Calculated properties

According to r2SCAN, LaRh2GaP in P4/nmm has a formation energy of -1.1 eV per atom.
At the r2SCAN+rVV10 level, C21H16ClNO in P-1 shows a formation energy of 0.0 eV per atom.
According to r2SCAN+rVV10, Cs5NaCl6 in C2/m has a formation energy of -2.2 eV per atom.
At the r2SCAN level, CuP2S6 in C2/c shows a formation energy of -0.2 eV per atom.